Calculations on C8H8HgN4S2 [Fdd2] with r²SCAN+rVV10 shifted to the HSE06 gap yield an onset of direct absorption at 1 per μm of 4.06 eV, a computed onset above band gap of 0.21 eV, an onset of direct absorption at 10 per μm of 4.66 eV, a direct absorption at 589 nm of 0.00 per μm and an efficiency of an ideal solar cell 0.5 μm thick by direct absorption of 0.0 %. Calculations on iron nickel boride (Fe2Ni8B) [Immm] with DFT-r2SCAN yield a net moment of 0.90 μB/atom.